According to hybrid DFT (HSE06), boron replacing gallium complexed with indium replacing gallium in α-gallium mononitride (charge +1, spin 1/2, about C1 symmetry, nucleus: Ga with 4 N at 1.91 to 1.93 Å, 1.93 Å from the atom with the most spin) (remark: the isotropic part lacks core polarization) has an isotropic ⁶⁹Ga hyperfine coupling a of -97.1 MHz and an axial ⁶⁹Ga hyperfine coupling b (A∥ = a + 2b) of -0.71 MHz.